First-principles data

r²SCAN gives ZnHg$_3$SeTe$_3$ (R3m) a lowest zone-centre optic mode frequency (negative when imaginary) of 17.73 cm^-1.
CHGNet 0.3.0 (machine-learned potential) predicts that iron monophosphide (FeP) (I4$_1$md) has a lowest zone-centre optic mode frequency (negative when imaginary) of 45.74 cm^-1.
r²SCAN gives Ru$_3$Ag$_2$Co$_3$ (P3m1) (same cell size and shape as Co$_3$Ag$_2$Cu$_3$) a lowest zone-centre optic mode frequency (negative when imaginary) of 42.41 cm^-1.
MACE-MPA-0 (machine-learned potential) gives CsPd2H (Fd-3m) a lowest zone-centre optic mode frequency (negative when imaginary) of 45.88 cm^-1.
PBEsol+U gives ScLiO2 (P63/mmc) a lowest zone-centre optic mode frequency (negative when imaginary) of -131.1 cm^-1, an average electronic part of the relative permittivity of 3.756, a long-wavelength index of refraction (isotropic average) of 1.938 and a birefringence Δn (n$_e$ − n$_o$) of -0.295.
BEEF-vdW predicts that InB2P2Sb (P3m1) has a lowest zone-centre optic mode frequency (negative when imaginary) of 61.01 cm^-1.
EAM (force field) predicts that Ta$_3$Cu$_2$ (P$\bar{3}$m1) has a lowest zone-centre optic mode frequency (negative when imaginary) of -43.47 cm^-1.
PET-OMAD-S (machine-learned potential) gives KCs$_3$Te$_2$ (P$\bar{4}$m2) a lowest zone-centre optic mode frequency (negative when imaginary) of 35.68 cm^-1.
PET-OMAD-S (machine-learned potential) gives Sn$_2$PbZnP$_3$Sb (P1) ((100) plane strained biaxially by -0.5%) a lowest zone-centre optic mode frequency (negative when imaginary) of 50.06 cm^-1.
PBEsol gives In$_2$NSb (P3m1) (same cell size and shape as In$_2$NAs) a lowest zone-centre optic mode frequency (negative when imaginary) of -34.85 cm^-1.
PET-OMat-S (machine-learned potential) gives Ir$_2$FeTa (I$\bar{4}$m2) (same cell size and shape as CrFeIr$_2$) a lowest zone-centre optic mode frequency (negative when imaginary) of 162.3 cm^-1.
vdW-DF predicts that CuCsF$_5$ (Immm) has a lowest zone-centre optic mode frequency (negative when imaginary) of 66.86 cm^-1.